r²SCAN+rVV10 gives La₆Bi₂Te₃Se (C2/m) a shear modulus G of 30.8 GPa, an E-modulus of 78.8 GPa, a Poisson ratio of 0.28, a ρ of 7.04 g cm⁻³, a bulk modulus of 59.1 GPa and a universal anisotropy index A^U of 2.6.
r2SCAN predicts that Ta₂MoMn (Pmma) has an electronic density of states N(E_F) with SO coupling of 0.62 per eV per atom.
r2SCAN predicts that CaCuSb (P6̄m2) has a mean atoms-in-molecules (AIM) basin volume for Ca of 14.6 Å3, a mean atoms-in-molecules (AIM) basin volume for Cu of 19.7 Å3 and a mean atoms-in-molecules (AIM) basin volume for Sb of 36.2 Å3.
r²SCAN shifted to the HSE06 gap predicts that Rb2KRhH6 (Fm-3m) has a threshold energy for direct absorption of 10 per micrometer of 5.43 eV, a direct absorption coefficient at 589 nm of 0.00 per μm and a limiting efficiency of a 0.5-micrometre-thick solar cell based on the direct absorption spectrum of 0.0 %.
r²SCAN+U gives MgMnO₂ (P2₁/m) a net magnetic moment μ of 0.00 μ_B/atom.
r2SCAN gives Sm-211 (BaSm₂CuO₅) a NN Cu–O separation of 1.98 angstrom, a NN Sm–O separation of 2.35 angstrom and a NN Ba–O separation of 2.59 angstrom.
r2SCAN gives TiMoZn6 (P4/mmm) a mean atomic volume of 14.2 A^3/atom.
r²SCAN+U predicts that BaCu₂Ge₃O₉·H₂O (Cmcm) has a NN O–H separation of 0.99 angstrom, a NN Ge–O separation of 1.75 angstrom, a NN Cu–O separation of 1.93 angstrom and a NN Ba–O separation of 2.79 angstrom.
r²SCAN shifted to the HSE06 gap gives K₂AgPbF₈ (P1̄) a threshold energy for direct absorption of 1 per micrometer of 3.68 eV, a computed optical absorption onset relative to E_g of 0.90 eV, a threshold energy for direct absorption of 10 per micrometer of 5.00 eV, a direct absorption coefficient at 589 nm of 0.00 per μm and a limiting efficiency of a 0.5-micrometre-thick solar cell based on the direct absorption spectrum of 0.2 %.
r²SCAN+rVV10 predicts that Ba₅Sb₂OS (P4/mmm) has a m* of holes parallel to the (001) plane of 0.25 m0 and a c-axis hole mass m_h,c of 3.2 m0.
r2SCAN gives SrGaAl (P6̄m2) a lightness in the CIE L*a*b* color space of 66, a CIELAB a* (+ red, − green) of 24, a CIE b* of -2 and a C* value in CIELAB color space of 24.
r²SCAN+rVV10 shifted to the HSE06 gap gives C₅H₅ClN₄ (Cmce) an index of refraction along a at a wavelength of 589 nm of 1.51, a refractive index n along [010] at λ = 589 nm of 1.90 and a refractive index n_c at 589 nm of 1.95.
r²SCAN+rVV10 predicts that BaPd₂GeSe₄ (I4̄2m) has a lightness in the CIE L*a*b* color space of 61, a CIELAB a* (+ red, − green) of -2, a CIE b* of 10 and a C* value in CIELAB color space of 10.
r2SCAN gives ScRu₂Sn (P4/mmm) a spectral position of the reflectivity minimum of 400 nm and a reflectance R(λ_dip) of 41 %.
r²SCAN+rVV10 gives C₇H₁₁N₃O₃ (P1̄) an average electron effective mass of 12.00 m0.
r2SCAN gives Au₂SiSb (R3̄m) a R at λ = 450 nm of 79 %, a R at λ = 550 nm of 80 %, a R at λ = 633 nm of 81 % and a R at λ = 650 nm of 81 %.
r²SCAN+SOC predicts that Rb4AgAuSb2 (C2/m) has a spin splitting of the valence band of 0.00 meV, a valence-band spin-splitting coefficient α of 0.00 eV Å, a conduction band spin-splitting energy of 0.00 meV and a linear spin-splitting coefficient of the conduction band of 0.00 eV Å.
r2SCAN predicts that Y2Cu4Ga3Ge (P-4m2) has a R at λ = 450 nm of 46 %, a R at λ = 550 nm of 53 %, a R at λ = 633 nm of 63 % and a R at λ = 650 nm of 66 %.
r²SCAN+rVV10 predicts that Bi₅O₇F (C2/m) has an E above hull of 72 meV per atom, an E_coh of 4.01 eV per atom, a ρ of 8.78 g cm⁻³ and a formation energy E_f calculated with spin–orbit coupling (SOC) of -1.261 eV per atom.
In experiments on Rh2S3 (orthorhombic, Pbcn), the band gap is 0.8 eV (thermal gap). HSE06 gives rhodium(III) sulfide (R3̄) a computed direct band gap of 0.95 eV, a computed fundamental gap including spin–orbit effects of 0.73 eV and a computed minimum direct band gap with spin-orbit coupling of 0.92 eV.
r²SCAN+rVV10 predicts that FrTaSiS5 (P-1) has a DOS effective mass m_d* of the conduction band of 1.5 m0, a conduction band effective density of states N_c at 300 K of 4.6e+19 cm⁻³, a CB1–CB2 separation of 0.85 eV, a hole effective mass of 1.4 m0, a hole density-of-states effective mass of 3.5 m0 and a valence band effective density of states N_v at 300 K of 1.6e+20 cm⁻³.
r2SCAN predicts that HoPaN₂Se (I4mm) has a V_zz at the Se nucleus of -3.46 ×10²¹ V/m² and a selenium electric field gradient (EFG) asymmetry parameter of 0.00.
r2SCAN predicts that Ca₂Ni₃N₂ (Cmce) has a density of electronic states at ε_F of 0.37 per eV per atom.
r²SCAN+U gives CaLa2Mn3O9 (P-3c1) a mean atoms-in-molecules (AIM) basin volume for Ca of 11.9 Å3, a mean atoms-in-molecules (AIM) basin volume for La of 17.1 Å3, a mean atoms-in-molecules (AIM) basin volume for Mn of 7.0 Å3 and a mean atoms-in-molecules (AIM) basin volume for O of 11.7 Å3.